- carbon on the oxygen site with added hydrogen near the interface of a-HfO2 on a-In2O3, depth in a-In2O3 = 6.4 Å, relative to interface 1: DFT-r2SCAN (remark: one site in one model; shallow levels aren't counted; includes a wider rearrangement of the stack) stable charge state across the a-In2O3 band gap 7 e